{"compound": "V_O in amorphous In-Mg-O (In:Mg = 5:1 at. ratio)", "method": "HSE", "remark": "a learned potential made the glass; not checked against measurements", "σ(Em,min) over sites, single vacancy hop, q = +2 [eV]": 0.30}
{"compound": "interstitial H in non-crystalline Ga-Zn oxide of metal ratio Ga:Zn = 1:1", "method": "DD-PBE0", "remark": "a learned potential made the glass; not checked against measurements; in r2SCAN it would probably ionise first at some sites; a larger cell would probably lower r2SCAN's barrier at some sites", "standard deviation across sites of the minimum activation energy for a single hop of H from a metal to a hydroxyl, in the -1 charge state [eV]": 0.37}